Relaxed structures from a DFT study of interstitial Ni at the perfect screw dislocation in GaP (F-43m)

They can include metastable forms and reference structures, such as a clean host or a free molecule. Learned potentials proposed many of the starting structures, and made any amorphous part.

The defect in the dipole's cell (Ga288NiP288), relaxed in r2SCAN:
577
Lattice="20.4179 -18.8984 1.9269 19.8643 18.8984 -1.9277 0 0 15.4207" pbc="T T T"
Ga 28.947 9.83 -0.947
P 13.309 8.989 -0.715
P 26.709 9.084 -0.737
P 24.484 5.938 -0.55
Ga 13.305 6.629 -0.646
Ga 15.533 9.789 -0.571
Ga 22.233 9.864 -0.551
Ga 24.451 13.032 -0.579
P 17.795 5.889 -0.483
Ga 20.016 6.697 -0.47
P 20.007 9.058 -0.51
P 15.532 12.15 -0.536
P 22.224 12.226 -0.49
Ga 17.752 12.959 -0.453
Ga 17.823 3.531 -0.342
P 17.731 15.318 -0.309
Ga 19.943 16.138 -0.284
Ga 32.542 0.338 -0.015
Ga 39.152 0.387 0.022
P 19.872 18.493 -0.03
Ga 5.565 0.459 0.097
P 24.688 -3.533 0.385
Ga 13.573 -2.843 0.367
P 5.477 2.806 0.37
Ga 34.599 3.485 0.411
Ga 26.911 -2.735 0.478
Ga 28.824 0.296 0.629
P 32.379 2.663 0.573
Ga 7.701 3.555 0.609
Ga 11.348 -6.056 0.738
P 11.392 -3.737 0.66
P 7.702 5.926 0.713
P 29.225 -6.673 0.82
Ga 30.085 6.654 0.838
P 30.081 9.024 0.928
Ga 9.933 6.671 1.031
P 9.94 9.037 0.954
P 9.089 -6.707 1.067
P 27.847 5.903 1.107
Ga 31.452 -5.92 1.173
Ga 27.852 3.536 1.158
Ga 12.182 9.775 1.174
Ga 25.591 9.879 1.224
P 31.435 -3.537 1.271
P 12.237 2.679 1.295
P 14.438 5.858 1.326
P 25.591 12.246 1.301
Ga 6.767 -2.664 1.449
Ga 16.663 6.657 1.423
Ga 23.363 6.724 1.383
P 16.657 9.019 1.373
P 23.36 9.086 1.359
Ga 18.88 9.825 1.419
Ga 14.411 12.926 1.385
P 4.555 -3.502 1.517
Ga 33.674 -2.818 1.545
P 10.302 -0.554 1.502
P 25.623 2.758 1.501
Ga 14.452 3.495 1.47
P 21.14 5.918 1.464
P 18.87 12.185 1.469
Ga 21.092 12.994 1.461
P 18.945 2.741 1.621
Ga 21.159 3.557 1.601
P 21.06 15.352 1.615
Ga 12.439 0.354 1.845
Ga 25.551 0.394 1.848
P 33.593 -0.467 1.911
P 16.817 -0.436 1.948
P 23.375 -0.396 1.926
Ga 2.199 0.421 1.925
Ga 19.02 0.387 1.896
P 6.688 -0.326 2.004
Ga 35.814 0.361 1.958
P 19.228 -16.155 2.199
Ga 21.442 -15.337 2.216
P 21.325 -3.554 2.207
Ga 16.881 -2.793 2.189
Ga 23.538 -2.74 2.249
P 21.418 -12.977 2.349
P 14.669 -3.608 2.314
P 35.741 2.711 2.29
Ga 4.363 3.586 2.31
Ga 16.942 -12.246 2.391
Ga 23.64 -12.173 2.424
P 16.932 -9.884 2.443
Ga 19.157 -9.079 2.396
P 19.143 -6.718 2.35
Ga 14.679 -5.968 2.441
Ga 21.363 -5.911 2.357
P 14.716 -13.049 2.485
P 23.637 -9.81 2.454
P 25.864 -6.641 2.516
P 28.123 -3.481 2.54
Ga 10.196 -2.803 2.497
Ga 12.454 -9.119 2.644
Ga 25.863 -9.003 2.585
P 8.826 2.885 2.623
Ga 31.237 3.51 2.621
P 12.457 -6.761 2.662
Ga 28.106 -5.861 2.693
P 31.224 5.874 2.716
Ga 8.745 0.563 2.896
Ga 28.952 9.842 2.902
P 11.08 5.87 3.024
P 32.608 -6.769 3.092
Ga 7.964 -5.866 3.053
Ga 28.807 0.62 3.093
P 28.97 2.929 3.125
Ga 11.078 3.498 3.121
Ga 26.721 6.7 3.089
P 13.302 9.011 3.15
P 26.718 9.07 3.108
P 7.987 -3.489 3.217
Ga 13.309 6.646 3.216
Ga 30.34 -2.805 3.252
P 24.488 5.938 3.297
P 20.005 9.05 3.344
Ga 15.532 9.794 3.287
Ga 22.23 9.857 3.302
P 15.527 12.155 3.325
Ga 24.449 13.024 3.268
P 34.823 -3.614 3.447
Ga 24.503 3.579 3.421
P 17.788 5.878 3.373
Ga 20.011 6.689 3.383
P 22.224 12.218 3.362
Ga 17.749 12.962 3.406
Ga 3.409 -2.725 3.502
P 15.587 2.702 3.456
P 22.284 2.774 3.544
Ga 17.81 3.516 3.515
Ga 37.034 -2.794 3.564
P 17.723 15.322 3.553
Ga 19.936 16.142 3.578
P 3.268 -0.378 3.833
P 20.126 -0.41 3.85
P 36.989 -0.437 3.819
P 26.76 -0.333 3.801
Ga 15.627 0.356 3.819
Ga 22.309 0.42 3.823
P 19.861 18.496 3.845
P 13.381 -0.46 3.919
Ga 5.448 0.426 3.917
Ga 32.592 0.362 3.934
Ga 39.187 0.388 3.857
P 22.567 -16.123 4.121
P 18.001 -3.583 4.131
Ga 20.21 -2.765 4.105
Ga 18.098 -15.377 4.158
P 24.687 -3.504 4.237
Ga 13.522 -2.811 4.221
P 5.489 2.797 4.227
P 18.071 -13.015 4.298
Ga 20.294 -12.206 4.285
P 20.283 -9.844 4.326
P 22.497 -6.676 4.309
Ga 18.027 -5.942 4.272
Ga 26.903 -2.676 4.319
P 30.45 -0.554 4.284
Ga 34.608 3.499 4.277
P 24.761 -12.954 4.358
Ga 15.814 -9.108 4.387
Ga 22.508 -9.038 4.365
P 15.808 -6.749 4.355
Ga 24.722 -5.868 4.399
P 32.389 2.688 4.448
Ga 13.595 -12.264 4.455
Ga 26.986 -12.168 4.529
P 13.591 -9.908 4.526
P 26.985 -9.81 4.535
P 11.277 -3.513 4.495
Ga 7.692 3.672 4.505
Ga 11.298 -5.909 4.586
P 7.686 6.003 4.582
P 29.23 -6.701 4.677
Ga 30.077 6.679 4.704
Ga 29.222 -9.062 4.756
P 9.943 9.047 4.812
P 30.081 9.043 4.782
P 9.08 -6.685 4.924
Ga 9.939 6.684 4.885
Ga 31.492 -6.054 5.008
P 27.832 5.964 5.015
P 31.535 -3.733 5.09
Ga 27.813 3.613 5.11
Ga 12.18 9.788 5.057
Ga 25.584 9.876 5.067
P 12.226 2.631 5.181
P 14.434 5.839 5.182
Ga 23.362 6.719 5.236
P 16.657 9.014 5.228
P 23.357 9.081 5.211
P 25.578 12.237 5.153
Ga 6.786 -2.7 5.277
Ga 14.447 3.47 5.336
P 21.138 5.918 5.318
Ga 16.66 6.65 5.279
Ga 18.882 9.822 5.273
P 18.876 12.185 5.322
Ga 14.407 12.927 5.251
Ga 21.099 12.997 5.314
P 4.562 -3.515 5.364
Ga 33.72 -2.845 5.389
P 25.605 2.813 5.369
Ga 8.716 0.522 5.514
P 18.946 2.742 5.473
Ga 21.161 3.56 5.453
P 21.072 15.358 5.466
P 33.782 -0.489 5.728
P 16.812 -0.441 5.748
Ga 19.005 0.386 5.729
Ga 25.632 0.464 5.674
P 6.578 -0.374 5.792
P 23.437 -0.368 5.772
Ga 2.201 0.421 5.814
Ga 35.936 0.363 5.798
Ga 12.352 0.318 5.915
Ga 16.874 -2.795 6.032
P 19.233 -16.157 6.051
Ga 21.446 -15.341 6.067
P 14.663 -3.612 6.138
P 21.335 -3.542 6.068
Ga 23.547 -2.718 6.108
P 35.763 2.706 6.139
P 21.421 -12.981 6.203
Ga 16.946 -12.239 6.25
P 19.148 -6.711 6.21
Ga 21.37 -5.903 6.215
Ga 4.362 3.586 6.15
Ga 23.642 -12.175 6.279
P 16.936 -9.877 6.303
P 23.633 -9.815 6.308
Ga 19.16 -9.073 6.255
Ga 14.679 -5.971 6.283
P 14.72 -13.039 6.35
Ga 25.861 -9.025 6.435
P 25.852 -6.663 6.364
P 28.086 -3.52 6.36
P 8.822 2.761 6.413
Ga 12.455 -9.111 6.469
P 12.452 -6.752 6.46
Ga 28.084 -5.885 6.535
Ga 31.189 3.506 6.488
Ga 10.196 -2.896 6.565
P 30.437 -0.578 6.567
P 31.208 5.874 6.572
Ga 28.946 9.842 6.763
Ga 7.945 -5.879 6.918
Ga 30.335 -2.907 6.899
P 10.29 -0.571 6.908
P 11.067 5.866 6.875
P 32.597 -6.753 6.996
P 28.95 2.799 6.985
Ga 11.04 3.499 6.951
Ga 26.69 6.77 6.953
P 13.31 8.987 7.001
P 26.702 9.115 6.97
P 7.948 -3.516 7.102
Ga 13.306 6.627 7.068
Ga 15.535 9.789 7.143
Ga 24.454 13.029 7.127
P 17.798 5.889 7.229
P 24.479 5.951 7.161
Ga 20.02 6.696 7.241
P 20.011 9.057 7.201
Ga 22.236 9.862 7.157
P 15.532 12.15 7.181
P 22.227 12.224 7.219
P 34.813 -3.615 7.326
P 15.615 2.71 7.319
Ga 24.49 3.592 7.301
Ga 17.753 12.958 7.26
Ga 37.023 -2.795 7.431
Ga 3.423 -2.717 7.352
P 22.276 2.779 7.403
Ga 17.826 3.531 7.371
P 17.73 15.317 7.406
Ga 19.942 16.137 7.429
Ga 32.503 0.315 7.571
P 3.351 -0.368 7.698
P 20.109 -0.402 7.699
P 26.673 -0.383 7.652
P 36.973 -0.442 7.715
Ga 15.789 0.367 7.674
Ga 22.312 0.424 7.663
Ga 39.166 0.386 7.735
P 19.87 18.492 7.689
P 13.639 -0.484 7.758
Ga 5.567 0.459 7.809
Ga 28.789 0.564 7.803
P 22.565 -16.12 7.98
Ga 18.109 -15.37 8.013
P 17.99 -3.574 7.985
Ga 20.203 -2.757 7.959
Ga 20.298 -12.205 8.139
Ga 18.02 -5.935 8.127
P 24.689 -3.517 8.089
Ga 13.575 -2.841 8.079
P 5.478 2.806 8.081
Ga 34.591 3.471 8.114
P 18.077 -13.013 8.152
P 24.764 -12.951 8.216
P 20.286 -9.845 8.181
Ga 15.806 -9.102 8.244
Ga 22.509 -9.04 8.221
P 15.797 -6.739 8.211
P 22.497 -6.68 8.164
Ga 26.91 -2.708 8.176
Ga 13.581 -12.25 8.313
Ga 24.722 -5.877 8.252
P 32.365 2.636 8.265
Ga 7.702 3.556 8.32
Ga 26.983 -12.147 8.414
P 13.573 -9.882 8.381
P 26.986 -9.792 8.404
Ga 11.35 -6.051 8.449
P 11.394 -3.733 8.371
P 7.703 5.927 8.423
P 29.222 -6.679 8.528
Ga 29.228 -9.048 8.615
Ga 30.082 6.693 8.562
P 30.085 9.054 8.642
Ga 9.934 6.673 8.741
P 9.94 9.04 8.664
P 9.09 -6.697 8.777
P 27.823 6.025 8.847
Ga 31.443 -5.909 8.867
Ga 27.828 3.7 8.909
Ga 12.178 9.79 8.882
Ga 25.588 9.891 8.942
P 31.424 -3.521 8.952
P 12.238 2.681 9.007
P 14.439 5.859 9.038
P 25.591 12.255 9.014
Ga 16.665 6.659 9.134
Ga 23.363 6.731 9.099
P 16.658 9.02 9.086
P 23.36 9.092 9.072
Ga 18.882 9.825 9.13
Ga 14.402 12.941 9.093
P 4.557 -3.504 9.226
Ga 33.669 -2.807 9.239
Ga 6.768 -2.665 9.159
P 10.302 -0.552 9.212
P 25.632 2.806 9.216
Ga 14.453 3.496 9.182
P 21.141 5.921 9.178
P 18.871 12.185 9.181
Ga 21.093 12.993 9.172
P 18.949 2.743 9.335
Ga 21.162 3.56 9.317
P 21.06 15.351 9.327
P 33.551 -0.46 9.55
P 23.409 -0.375 9.63
Ga 2.197 0.42 9.639
Ga 12.439 0.355 9.557
Ga 19.026 0.39 9.62
Ga 25.591 0.437 9.553
Ga 35.786 0.357 9.639
P 16.821 -0.433 9.665
P 6.688 -0.326 9.715
P 19.233 -16.156 9.909
Ga 21.446 -15.336 9.926
P 21.335 -3.545 9.917
Ga 16.885 -2.789 9.903
P 14.672 -3.603 10.026
Ga 23.549 -2.723 9.959
P 35.74 2.706 9.991
Ga 4.363 3.586 10.021
P 21.419 -12.977 10.06
Ga 16.94 -12.249 10.101
Ga 23.641 -12.172 10.134
Ga 19.158 -9.077 10.107
P 19.147 -6.715 10.061
Ga 21.368 -5.904 10.068
P 14.712 -13.056 10.192
P 16.933 -9.885 10.153
P 23.636 -9.809 10.164
P 25.86 -6.642 10.223
Ga 14.684 -5.962 10.153
P 28.106 -3.49 10.226
Ga 10.197 -2.8 10.208
Ga 25.861 -9.003 10.294
Ga 28.903 0.609 10.34
P 8.826 2.886 10.334
Ga 31.231 3.508 10.317
Ga 12.461 -9.105 10.357
P 12.462 -6.75 10.374
Ga 28.098 -5.863 10.396
P 31.228 5.876 10.418
Ga 8.745 0.564 10.606
Ga 28.953 9.853 10.622
P 11.08 5.873 10.735
P 32.598 -6.75 10.796
Ga 7.965 -5.862 10.766
P 28.972 2.912 10.771
Ga 11.078 3.5 10.832
Ga 26.709 6.745 10.831
P 26.713 9.103 10.838
P 7.988 -3.485 10.928
Ga 30.304 -2.765 10.904
Ga 13.308 6.653 10.925
P 13.299 9.02 10.857
P 24.486 5.951 11.017
Ga 15.53 9.802 10.996
Ga 22.231 9.859 11.016
P 15.521 12.164 11.032
Ga 24.449 13.025 10.984
Ga 24.506 3.591 11.136
P 17.789 5.879 11.084
Ga 20.012 6.691 11.096
P 20.006 9.052 11.056
P 22.224 12.219 11.074
Ga 17.745 12.967 11.115
P 34.804 -3.597 11.158
Ga 3.409 -2.727 11.213
P 15.588 2.703 11.168
Ga 17.81 3.518 11.227
Ga 37.019 -2.789 11.272
P 22.292 2.778 11.26
P 17.715 15.328 11.261
Ga 19.93 16.143 11.287
P 3.268 -0.38 11.546
P 36.952 -0.433 11.522
P 26.885 -0.293 11.451
Ga 15.627 0.357 11.532
Ga 22.351 0.423 11.543
P 13.38 -0.458 11.63
P 20.156 -0.403 11.566
Ga 32.553 0.348 11.608
Ga 5.447 0.427 11.628
Ga 39.16 0.387 11.565
P 19.847 18.498 11.551
P 30.397 -0.503 11.692
P 22.567 -16.123 11.832
P 18.009 -3.579 11.842
Ga 20.221 -2.759 11.817
Ga 18.096 -15.379 11.864
P 24.706 -3.488 11.943
Ga 13.524 -2.808 11.933
P 5.489 2.798 11.938
P 18.07 -13.016 12.007
Ga 20.293 -12.205 11.995
P 20.285 -9.842 12.037
P 22.504 -6.668 12.019
Ga 18.031 -5.938 11.982
Ga 26.923 -2.641 12.007
Ga 34.611 3.498 11.977
P 24.762 -12.953 12.068
Ga 15.817 -9.106 12.097
Ga 22.511 -9.033 12.075
P 15.812 -6.747 12.065
Ga 24.731 -5.856 12.108
P 32.403 2.68 12.129
Ga 13.597 -12.263 12.163
Ga 26.986 -12.165 12.239
P 13.595 -9.906 12.235
P 26.987 -9.806 12.244
P 11.278 -3.509 12.207
Ga 7.691 3.674 12.216
Ga 11.301 -5.904 12.298
P 7.686 6.005 12.292
P 29.23 -6.692 12.383
Ga 30.088 6.668 12.414
Ga 29.223 -9.053 12.465
P 30.084 9.035 12.493
P 9.942 9.053 12.521
P 9.082 -6.676 12.639
Ga 9.938 6.689 12.595
Ga 31.486 -6.014 12.711
P 27.849 5.938 12.716
P 31.509 -3.686 12.771
Ga 27.846 3.573 12.788
Ga 12.177 9.802 12.763
Ga 25.581 9.882 12.796
P 12.225 2.632 12.891
P 14.432 5.841 12.889
P 16.655 9.016 12.935
P 23.356 9.083 12.928
P 25.576 12.241 12.874
Ga 6.787 -2.7 12.989
Ga 14.445 3.472 13.044
P 21.137 5.919 13.031
Ga 16.658 6.652 12.988
Ga 23.36 6.721 12.954
Ga 18.88 9.825 12.983
P 18.873 12.187 13.03
Ga 14.402 12.938 12.959
Ga 21.097 12.998 13.024
P 4.563 -3.515 13.077
Ga 33.695 -2.816 13.102
P 25.626 2.814 13.077
Ga 8.716 0.522 13.224
P 18.947 2.742 13.183
Ga 21.162 3.561 13.164
P 21.07 15.359 13.174
Ni 29.479 0.6 13.326
Ga 19.013 0.386 13.435
Ga 25.747 0.469 13.363
P 33.716 -0.463 13.456
P 6.579 -0.374 13.503
P 16.817 -0.441 13.457
P 23.517 -0.36 13.485
Ga 2.192 0.421 13.522
Ga 35.888 0.359 13.507
Ga 12.349 0.318 13.625
Ga 16.876 -2.795 13.741
P 19.225 -16.157 13.76
Ga 21.44 -15.343 13.777
P 14.665 -3.612 13.848
P 21.35 -3.536 13.778
Ga 23.567 -2.713 13.818
P 35.754 2.707 13.849
P 21.419 -12.982 13.913
P 19.153 -6.708 13.92
Ga 21.376 -5.898 13.925
Ga 4.36 3.585 13.86
Ga 16.947 -12.238 13.959
Ga 23.642 -12.175 13.989
P 16.938 -9.876 14.013
P 23.634 -9.814 14.017
Ga 19.162 -9.07 13.965
Ga 14.68 -5.972 13.992
P 14.724 -13.039 14.056
Ga 25.863 -9.022 14.143
P 25.857 -6.659 14.074
P 28.092 -3.506 14.068
P 8.821 2.762 14.123
Ga 12.456 -9.114 14.178
P 12.453 -6.754 14.169
Ga 28.089 -5.871 14.241
Ga 31.21 3.452 14.162
Ga 10.195 -2.896 14.276
P 31.214 5.836 14.274
Ga 7.944 -5.878 14.633
Ga 30.344 -2.902 14.618
P 10.288 -0.571 14.619
P 29.028 2.557 14.565
P 11.066 5.867 14.584
P 32.591 -6.736 14.7
Ga 11.039 3.5 14.661
Ga 26.708 6.728 14.663
P 7.947 -3.515 14.814
P 30.483 -0.592 14.764
P 34.802 -3.602 15.033
P 15.613 2.709 15.027
Ga 24.496 3.578 15.007
Ga 37.015 -2.789 15.141
Ga 3.421 -2.716 15.062
P 22.279 2.774 15.111
P 3.349 -0.367 15.404
P 20.122 -0.403 15.401
P 26.7 -0.415 15.419
P 36.954 -0.436 15.423
Ga 15.787 0.366 15.379
Ga 22.332 0.418 15.356
P 13.637 -0.487 15.465
P 22.561 -16.121 15.689
Ga 18.101 -15.373 15.724
P 17.991 -3.575 15.693
Ga 20.205 -2.758 15.665
Ga 20.296 -12.207 15.848
Ga 18.019 -5.937 15.836
P 18.075 -13.014 15.863
P 24.763 -12.951 15.926
P 20.285 -9.848 15.891
Ga 22.508 -9.044 15.931
P 15.796 -6.742 15.921
P 22.496 -6.685 15.875
Ga 13.579 -12.263 16.02
Ga 15.804 -9.106 15.953
Ga 24.72 -5.887 15.964
Ga 26.983 -12.146 16.124
P 13.572 -9.892 16.09
P 26.987 -9.79 16.114
Ga 29.228 -9.043 16.326
